First-principles data

Crystal  Symmetry  System  Theory  Root-mean-square displacement of Sn along one axis at 298 K by r2SCAN [Å]
Hf2CoCuSn2  I-42d  element: Sn  r2SCAN, harmonic  0.065
Rh4SnB2  I4/mcm  element: Sn  r2SCAN, harmonic  0.071
Hf2IrCuSn2  I-42d  element: Sn  r2SCAN, harmonic  0.066